First-principles data

- Cu₁₆AuAg₃Hf₄ [P4̄3m]: GAM (remark: doubtful: it includes the strain energy of another functional's geometry) mixing enthalpy with respect to F4̄3m HfAuCu₄ and F4̄3m HfAgCu₄ -0.363 meV per atom